Computed values

crystal	symmetry	case	functional	remark	formation energy [eV per atom]
Ta2Ni12AlGa	I4/mmm	-	PET-OMat-S (machine-learned potential)	-	-0.4
MnAl2Si	P63/mmc	-	MACE-MPA-0 (machine-learned potential)	-	-0.3
Mn2Pd12BiSb	I4/mmm	spins ferromagnetic	r2SCAN meta-GGA	-	-0.3
Ru4CuAl5	P4/mmm	-	r2SCAN meta-GGA	-	-0.7
C5H7F2N5	Pnma	-	DFT-LDA	doubtful: it includes the strain energy of another functional's geometry	-0.6
W2RuNi	P4/mmm	-	HSE06 hybrid DFT	-	0.1
As2Sb2STe5	-	2D slab	DFT (PBEsol)	-	0.0
GeSb4S7	P-3m1	-	r2SCAN+rVV10	-	-0.3
V4AuAlGe2	P-6m2	-	HSE06 hybrid DFT	-	0.0
MnPt2	C2/m	-	DFT (PBEsol)	-	-0.3
LaHfSbO6	P312	-	LAK	-	-3.1
Sr2Zn2As3	C2/m	-	PET-OMAD-S (machine-learned potential)	-	-0.8